DFT results

Within r²SCAN, the (11-20) surface of Ti3InS6 [R-3] (5.8 Å film) is found to have a work function of 4.61 eV. Within GGA-PBEsol, a (110)-oriented surface of Y₂PdGe [#38] (11.5 Å thick film) is found to have a work function of 3.73 eV. The (110) surface of Zr3TiRh4 [P4/mmm] (11.0 Å film) was studied in HSE, where its work function equals 4.05 eV. The (100) surface of BaMnIrAs2 [I-4m2] (5.9 Å film) was studied in GGA-PBEsol (remark: not the ground state), where its work function equals 3.24 eV. Neutral Te(Sb) in a sheet of SnBiSbTe₄ (cell size N_atoms = 28) was studied in MS1 (remark: doubtful), where its work function equals 4.68 eV. Within r²SCAN, a film with its surfaces parallel to the (110) planes of IrNiCuAl (~8 Å thick, outermost Al replaced by Co) is found to have a work function of 4.96 eV. Within GGA-PBEsol, a (001)-oriented surface of Sc₂ZrN₃ [#71] (4.8 Å thick film) is found to have a work function of 2.41 eV. The (001) surface of ZrWGe [Pnma] (12.4 Å film) was studied in HSEsol+SOC, where its work function equals 4.34 eV. Within r²SCAN, the (10-10) surface of Pd5Sn [R32] (8.3 Å film) is found to have a work function of 4.72 eV. Within r²SCAN+D3(BJ)-ATM, the (10-10) surface of Y3PtIn3Sn2 [P-62m] (6.5 Å film) (remark: doubtful) is found to have a work function of 3.63 eV. Within HSE, a (101̄0)-oriented surface of Pt₂NiAl₄ [#166] (3.6 Å thick film) is found to have a work function of 4.10 eV. Within GGA-PBEsol, a (112̄0)-oriented surface of RhPt₃ [#166] (8.2 Å thick film) is found to have a work function of 5.34 eV. Within BEEF-vdW, a (112̄0)-oriented surface of MgHf₂C [#160] (4.9 Å thick film) is found to have a work function of 3.59 eV. Within HSE12, a film with its surfaces parallel to the (101̄0) planes of Y₃PtZn₃Si₂ (about 12 Å thick, orientation given in the ordered crystal's axes, with lanthanum in place of the outermost yttrium) is found to have a work function of 2.53 eV. Within optB88-vdW, a (101)-oriented surface of Pd₅Ag [#123] (10.7 Å thick film) is found to have a work function of 4.99 eV. A (001)-oriented surface of Pd₈CuSi₂ [#71] (5.7 Å thick film) was studied in TASK, where its work function equals 4.82 eV.